First-principles data

formula	space group	theory	result
GaMg₂ (1 0 0)	Pnma, orthorhombic	r2SCAN	surface energy σ 0.74 J m-2
Lu₂GeO₅	C2/c, monoclinic	HSE06	calculated direct band gap 5.55 eV
AuSi₂As₂P (1 0 0)	Cmc2₁, orthorhombic	r2SCAN	surface energy σ 0.41 J m-2
SnPtS	P2₁3, cubic	HSE06	net magnetization 0.00 μB/atom